At the rVV10 level, CH7P7O4 (space group Pc, #7) (P = 3 GPa) shows a maximum first-shell P–neighbour separation r_max of 2.295 Å and a volume change of -13.26 %. At the r²SCAN level, In4B3P7 (space group Imm2, #44) shows a maximum first-shell P–neighbour separation r_max of 2.129 Å. According to HSE06, BaSeP2O8 (space group C2/m, #12) ((001) in-plane biaxial strain of -4.5%) has a maximum first-shell P–neighbour separation r_max of 1.540 Å and a relative change in the (001) interplanar spacing of 3.070 %. At the HSE06 level, AgPS (space group Pnma, #62) (P = 1 GPa) shows a maximum first-shell P–neighbour separation r_max of 2.428 Å and a volume change of -1.681 %. According to r²SCAN, B5Al3PSb7 (space group Pmm2, #25) has a maximum first-shell P–neighbour separation r_max of 2.034 Å. At the HSE06 level, Ca4MgCdP2As2 (space group Cm, #8) ((001) in-plane biaxial strain of +1%) shows a maximum first-shell P–neighbour separation r_max of 2.973 Å and a relative change in the (001) interplanar spacing of -0.877 %. According to HSE06+D3, C2H8FN4O4P (space group Cc, #9) (uniaxial [001] strain of -0.8%) has a maximum first-shell P–neighbour separation r_max of 1.572 Å and an average transverse strain of 0.171 %. According to HSE06, wurtzite-derived Zn2PN3 has a maximum first-shell P–neighbour separation r_max of 1.713 Å. At the r2SCAN+D3(BJ) level, C16H24B2P2 (space group P-1, #2) (P = 0.5 GPa) shows a maximum first-shell P–neighbour separation r_max of 1.895 Å and a volume change of -3.780 %. At the r2SCAN+rVV10 level, Al3Ga4N4P3 (space group Imm2) (+4.5% uniaxial strain along [010]) shows a maximum first-shell P–neighbour separation r_max of 2.307 Å and an average transverse strain of -1.288 %. At the r²SCAN level, In3GaP3Sb (space group Cm, #8) (uniaxial [010] strain of -1.5%) shows a maximum first-shell P–neighbour separation r_max of 2.647 Å and an average transverse strain of 0.379 %. At the HSE06 level, MgAsP (space group C222, #21) shows a maximum first-shell P–neighbour separation r_max of 2.612 Å. At the HSE06 level, Ga4Al3P2As5 (space group Imm2) (at 3 GPa) shows a maximum first-shell P–neighbour separation r_max of 2.366 Å and a volume change of -3.438 %. At the r²SCAN level, CsScH2P2O8 (space group P21/c, #14) (uniaxial [100] strain of +4.5%) shows a maximum first-shell P–neighbour separation r_max of 1.608 Å and an average transverse strain of -1.183 %. At the r²SCAN level, Sc4PAsBi2 (space group P2/m) (-3% biaxial strain in the (010) plane) shows a maximum first-shell P–neighbour separation r_max of 2.714 Å and a relative change in the (010) interplanar spacing of 2.260 %. According to HSE06, BaHfAsPO8 (space group Cm, #8) ((100) in-plane biaxial strain of +0.8%) has a maximum first-shell P–neighbour separation r_max of 1.550 Å and a relative change in the (100) interplanar spacing of -0.646 %.